wurtzite GaN with Ca on 25% of the cation sites and Si on 25% of the cation sites (stress-free, one quasi-random Ga24Ca12Si12N48 cell, single domain) was studied in DFT (LDA) (remark: the same calculation in r2SCAN+rVV10 missed its lab check), where its piezoelectric charge constant d33 equals 8.4 pm/V, its piezoelectric charge constant d31 equals -3.7 pm/V, its piezoelectric charge constant d15 equals -3.0 pm/V and its d33,f of a substrate-clamped film along the c axis equals 5.20 pm/V.
The reaction Si-N + H2O → Si-OH + H-N of one molecule with one Si-N bond in amorphous Si2N2O network (single site selected for a low product, r(Si–N) = 1.87 Å, 1 O + 3 N on the attacked Si, 3 Si on the leaving N, angles to the bond 89°/153°) was studied in transition-state theory on r²SCAN+rVV10 (remark: not checked against measurements; a learned potential made the glass; the highest of 2 saddles; a higher saddle may lie on the way; no tunnelling or back reaction), where its decadic logarithm of the kinetic prefactor in s⁻¹ with the zero-point vibrational term at 900 °C equals 12.1.
the elementary step CH3CH* + O* → CH3C* + OH* on Mo(321) was studied in RPBE//rev-vdW-DF2 (remark: not checked against measurements), where its ΔE_rxn (species adsorbed separately) equals -0.03 eV.
Within rev-vdW-DF2//r²SCAN+rVV10, the reaction Si2H6(g) → SiH3* + SiH3* (dissociative adsorption) at the two atoms of one dimer (bare Si and bare Si) on Si0.5Ge0.5(001)-(2×1) with H background coverage around the reaction site (2.46 nm² surface cell) (remark: r2SCAN+rVV10 missed its lab check on barriers; one random arrangement of the alloy) is found to have an activation barrier relative to the adsorbed state of 0.44 eV, an E_TS relative to separated reactants of 0.01 eV, an activation energy for the back reaction of 2.41 eV and a maximum uphill energy along the reaction pathway, from any state to any later one of 0.44 eV.
Within DFT-r2SCAN, Rh on Cu's site in CuAl2 (space group I4/mcm) is found to have a Bader charge on Rh of -3.83 e, an atomic magnetic moment of rhodium of 0.0 Bohr magnetons, a trace of the relaxation volume tensor of 3.3 Å3, a shortest Rh-Cu interatomic distance of 2.50 Å and a shortest Rh-Al interatomic distance of 2.54 Å.
Within RPBE on r²SCAN geometries, Pt substituting for Cu at the unstable stacking fault for 1/2[1-10] slip on (110) in Cu (space group Fm-3m) (remark: not checked against measurements) is found to have a ΔE_seg (site adjacent to the fault plane, nearest position, negative = segregation favored) of 0.161 eV and an E_seg at the most stable site near the fault, negative for binding of 0.005 eV.
Within RPBE//r²SCAN+rVV10, the reaction GaH(g) → GaH* (adsorption of a growth species) on bare GaN(10-10) (1.32 nm² surface cell) (remark: not checked against measurements) is found to have an adsorption energy E_ad (more negative means stronger binding) of -1.85 eV.
Within transition-state theory with Eckart tunneling on r²SCAN-D4//ωB97X-D3(BJ), the gas-phase reaction MoH2Cp2 + cyclo[OSiH2OSiH2] → MoH(OSiH2OSiH3)Cp2 (second reactant: a molecular model of a siloxane ring of two Si; surface modeled: silica) (remark: not checked against measurements) is found to have a log10 k at 100 °C (high-pressure limit, k in cm³ molecule⁻¹ s⁻¹) of -33.8, a log10 k at 200 °C (high-pressure limit, k in cm³ molecule⁻¹ s⁻¹) of -29.6, a log10 k at 300 °C (high-pressure limit, k in cm³ molecule⁻¹ s⁻¹) of -26.9 and a log10 k at 400 °C (high-pressure limit, k in cm³ molecule⁻¹ s⁻¹) of -24.9.
Within RPBE//rev-vdW-DF2, the reaction BN* → B* + N* on Rh(111) (remark: not checked against measurements) is found to have a ΔE_rxn (species adsorbed separately) of -0.18 eV.
Within rev-vdW-DF2, the reaction NiCp(NO)(g) + 2 SiH3CH3(g) → NiSi2(s) + 1/3 CpH(g) + 2/3 C2H2(g) + HCN(g) + CO(g) + 10/3 H2(g) + 2 CH3(g) (remark: this method missed its lab check, putting depositions too far uphill) is found to have an electronic energy of reaction of 4.77 eV, a Δ_rG at 200 °C, p_i = 1 bar for every gas of 0.72 eV, a Δ_rG at 300 °C, p_i = 1 bar for every gas of 0.00 eV and a Δ_rG at 400 °C, p_i = 1 bar for every gas of -0.73 eV.
Within LDA on r²SCAN geometries, the intrinsic stacking fault on (111) in Ag (space group Fm-3m) (under 2% compressive biaxial strain in the plane) (remark: not checked against measurements) is found to have a fault energy per unit area of 21.8 mJ/m².
a free-standing (111) slab of monoclinic (P21/c) ZrO2 with 5 cation layers (in-plane lattice constants optimized, areas taken before relaxation, unpassivated) was studied in r²SCAN+rVV10 (remark: this method missed its lab check), where its (d_1,2 − d_bulk)/d_bulk for cation planes numbered from the surface (mean over both sides of the slab) equals 0.7 % and its (d_2,3 − d_bulk)/d_bulk for cation planes numbered from the surface (mean over both sides of the slab) equals 1.5 %.
Within DFT (LDA), cerium-doped HfO2, antipolar orthorhombic phase (Pbca), dopant concentration 25% of cation sites (0 GPa, Hf24Ce8O64 quasirandom supercell, single configuration) is found to have a shortest pseudocubic lattice parameter of 5.083 Å, an intermediate pseudocubic lattice constant of 5.111 Å and a maximum pseudocubic lattice parameter of 5.241 Å.
oxygen vacancy with incorporated hydrogen near the interface between amorphous Al2O3 and the amorphous In3GaZn2O8 beneath it (at a depth of 0.4 Å in amorphous In3GaZn2O8 from interface 1) was studied in DFT-r2SCAN (remark: one site in one model; a lower structure may be missing; the passivant doesn't stay bonded at the defect; its depth differs with its charge; not checked against measurements), where its E_b(H) referenced to H interstitial 5.3 Å inside a-In3GaZn2O8, bound > 0, E_F = E_V of a-In3GaZn2O8 equals -0.90 eV, its hydrogen binding energy with respect to interstitial H 5.3 Å into amorphous In3GaZn2O8 (positive = bound), Fermi level in the middle of the amorphous In3GaZn2O8 band gap equals -0.90 eV and its E_bind (> 0 if bound) relative to interstitial H 5.3 Å into amorphous In3GaZn2O8, E_F at CBM (a-In3GaZn2O8) equals -0.90 eV.
Within r²SCAN+rVV10, a loss peak (mostly the Si-H stretch of SiH bonded to three Si) in the infrared difference spectrum (after less before, reacting groups only, field normal to the surface, 20 cm-1 line width) of the step Cl* + H* → HCl(g) (at two bonded surface atoms (Ge-Cl and Ge-H)) on otherwise H-covered Si(110) (1.3 nm² cell) (remark: the product may have lower forms) is found to have an ω_harm of 2181 cm^-1.
Mg at an interstitial site (Mg_{i}) in B3 AlSb was studied in DFT-HSE06 (remark: a lower state may be missing; the guest may have taken a host atom's site; spin-orbit coupling matters here, and is left out; this method missed its lab check), where its ε(+2/0) − E_v equals 0.91 eV and its E_c − ε(+2/0) equals 0.85 eV.
Within DFT-r2SCAN, a Ga atom (bonded to 4 O; 2.96 Å from the defect) at interstitial H (charge +1; as a hydroxyl; nearest metals In at 2.3 Å, In at 2.6 Å, In at 2.7 Å, In at 2.7 Å and Ga at 3.0 Å) in a-In–Ga–Zn–O with cation ratio In:Ga:Zn = 2:2:1 (remark: such values missed their lab check; a learned potential made the glass; includes a lasting rearrangement of the glass) is found to have a ⁷¹Ga NMR quadrupolar coupling parameter C_Q of 19.5 MHz and an asymmetry parameter η of the electric field gradient tensor of 0.80.
Within a mean-field microkinetic model on r²SCAN+rVV10//rev-vdW-DF2 (worse than guessing on published processes), thermal ALD of ruthenium on the Ru(0001) surface by alternating exposures to first Ru(1,5-cyclooctadiene)(CO)3 and then (CH3)2NNH2 (doses: 10 Pa for 2 s then 100 Pa for 10 s, with 5 s purges, cod: 1,5-cyclooctadiene) (remark: this model missed its lab check; the model has no sink for the precursor's carbon, so any that stays limits growth; no growth of Ru, with solid C favoured; that may be false, as this functional puts deposition too far uphill) is found to have a net Ru gain per ALD cycle at a substrate temperature of 100 °C of 0.00 atoms/nm², a net Ru gain per ALD cycle at a substrate temperature of 200 °C of 0.00 atoms/nm², a net Ru gain per ALD cycle at a substrate temperature of 300 °C of 0.00 atoms/nm² and a net Ru gain per ALD cycle at a substrate temperature of 400 °C of 0.00 atoms/nm².
Within DFT-HSE06, amorphous indium gallium oxide (In:Ga = 1:2 in atomic ratio) with interstitial oxygen (at a site where it rests at charge 0 as a peroxide ion, with O bonded to Ga at 1.90 Å, Ga at 1.97 Å, and O bonded to In at 2.15 Å, In at 2.26 Å) (remark: a learned potential made the glass; not checked against measurements, and a related check on crystals missed; a single hole may be bound too weakly; one site in one model) is found to have an E_c − ε(0/−1) of 0.89 eV, an E_c − ε(−1/−2) of 1.61 eV, an ε(0/−1) − E_v of 2.07 eV and an ε(−1/−2) − E_v of 1.35 eV.
Within ωB97M-V//ωB97X-D3(BJ), the gas-phase dissociation AlCl2(NEtMe)⁺ → AlCl(NEtMe)⁺ (rearranged) + Cl (remark: not checked against measurements) is found to have a ΔE_diss(0 K) of 3.38 eV.
the gas-phase reaction [GaFCl2]2 → 2 GaFCl2 was studied in ωB97M(2)//PBE0-D3(BJ), where its ΔH_298K of dissociation equals 158.6 kJ mol⁻¹.
an isolated pair of neutral B and F atoms (lowest electronic state found, classical scattering by the repulsive part of the potential, by centre-of-mass energy) was studied in scalar-relativistic LDA (remark: not checked against measurements), where its diffusion cross-section Q⁽¹⁾ at E = 100 eV equals 1.13 Å², its diffusion cross-section Q⁽¹⁾ at E = 300 eV equals 0.612 Å², its diffusion cross-section Q⁽¹⁾ at E = 1000 eV equals 0.217 Å² and its diffusion cross-section Q⁽¹⁾ at E = 3000 eV equals 0.0707 Å².
Within PBE0-D3(BJ)//ωB97X-D3(BJ), H⁺ fragment ion production via e⁻ + HOCH2CH2OH → HOCHCH2OH + H⁺ + 2e⁻ in the gas phase (parent molecule: ethylene glycol) is found to have a minimum energy thermochemically required for the reaction at 0 K of 17.44 eV.
the polar o-phase of HfO2 (Pca2₁) ((011) layer strained biaxially by -2%, no domain walls, long axis as 1 and polarization direction as 3, fluorite taken as the nonpolar reference) was studied in r²SCAN+rVV10 (remark: not checked against measurements), where its second-order elastic constant C11 equals 473 GPa, its second-order elastic constant C22 equals 452 GPa, its second-order elastic constant C33 equals 423 GPa, its second-order elastic constant C23 equals 151 GPa, its second-order elastic constant C13 equals 148 GPa and its second-order elastic constant C12 equals 193 GPa.
An Er substitutional on In in bixbyite indium(III) oxide (In(C2) site, q = 0) was studied in HSE06 (partly with r²SCAN force constants) + T-matrix and Boltzmann transport (remark: the same calculation in r2SCAN missed its lab check), where its 300 K lattice thermal conductivity at a defect density of 1E17 cm-3 equals 12.8 W/m·K, its phonon thermal conductivity at 300 K and a defect density of 1 × 10¹⁸ cm⁻³ equals 12.8 W/m·K, its phonon contribution to the thermal conductivity at 300 K with 1 × 10¹⁹ defects per cm³ equals 12.7 W/m·K, its κ_latt(300 K) at a defect concentration of 1×10²⁰ cm⁻³ equals 12.2 W/m·K and its lattice thermal conductivity at 300 K for a defect concentration of 1 × 10²¹ cm⁻³ equals 9.97 W/m·K.
Within r²SCAN+rVV10, wurtzite GaN alloyed with Be and Sn at 12.5% and 12.5% of the cation sites, respectively (0 GPa, Ga36Be6Sn6N48 quasirandom supercell, single configuration) is found to have a mean net Bader charge of Ga of 1.65 e, a mean net Bader charge of Sn of 2.04 e, a mean net Bader charge of Be of 1.73 e and a mean net Bader charge of N of -1.71 e.
the gas-phase ligand exchange Ta(CH3)3Cl2 + Si2H6 → TaH(CH3)3Cl + SiH3SiH2Cl was studied in transition-state theory with Eckart tunneling on ωB97M-V//ωB97X-D3(BJ) (remark: not checked against measurements), where its common logarithm of the limiting high-pressure reaction probability per collision at 100 °C equals -20.8, its common logarithm of the limiting high-pressure reaction probability per collision at 200 °C equals -17.5, its common logarithm of the limiting high-pressure reaction probability per collision at 300 °C equals -15.3 and its common logarithm of the limiting high-pressure reaction probability per collision at 400 °C equals -13.8.
the gas-phase protolysis Ir(MeCp)(chd) + CH3OH → Ir(CH3O)(chd) + MeCpH (MeCpH: 1-methylcyclopentadiene, chd: 1,3-cyclohexadiene) was studied in ωB97M-V//ωB97X-D3(BJ) (remark: this method missed its lab check on transition metals' reaction enthalpies), where its 298 K reaction enthalpy equals 179.7 kJ mol⁻¹, its molar Gibbs energy change on reaction at 100 °C and a pressure of 1 bar equals 168.6 kJ mol⁻¹, its molar Gibbs energy change on reaction at 200 °C and a pressure of 1 bar equals 166.1 kJ mol⁻¹, its molar Gibbs energy change on reaction at 300 °C and a pressure of 1 bar equals 163.7 kJ mol⁻¹ and its molar Gibbs energy change on reaction at 400 °C and a pressure of 1 bar equals 161.4 kJ mol⁻¹.
Within r²SCAN+rVV10, a single Si adatom on bare β-Si3N4(0001) (remark: the adatom is metastable, as it's lower once it enters or rearranges the surface; the program warned about an electronic state; the surface is metastable, as it has a lower form) is found to have a shortest distance to an N atom at the most stable adsorption site of 1.72 Å, a height above the topmost atom of the clean surface at the most stable adsorption site of 0.88 Å, a net Bader charge at the lowest-energy adsorption site of 0.94 e and an absolute value of the Hirshfeld-projected spin moment on the adatom, most stable site of 0.00 Bohr magnetons.
the gas-phase fragmentation of the CdH anion to H⁻ and neutral Cd was studied in ωB97M-V//ωB97X-D3(BJ) (remark: not checked against measurements), where its ΔE_diss(0 K) equals 1.04 eV.
Within B2GP-PLYP-D3(BJ)//ωB97X-D3(BJ), the gas-phase electron-impact dissociative ionization e + CH2ClCH2Cl → CH2Cl⁺ + CH2Cl + 2e (parent molecule: 1,2-dichloroethane) (remark: this method's mean absolute error is over its lab check's limit) is found to have a minimum energy thermochemically required for the reaction at 0 K of 12.32 eV.
Si on the Co site (Si_{Co}) in B20 CoSi (space group P213) was studied in DFT-PBEsol (remark: not checked against measurements), where its formation energy relative to the unstrained crystal at -1.5% hydrostatic volume strain equals 130 meV, its formation energy relative to the unstrained crystal at +1.5% hydrostatic volume strain equals -127 meV, its ΔE_f at -2% biaxial strain in the (001) plane equals 194 meV, its ΔE_f at +2% biaxial strain in the (001) plane equals -217 meV, its formation energy change ΔE_form (uniaxial stress ∥ [100], -1% strain) equals 36 meV and its formation energy change ΔE_form (uniaxial stress ∥ [100], +1% strain) equals -39 meV.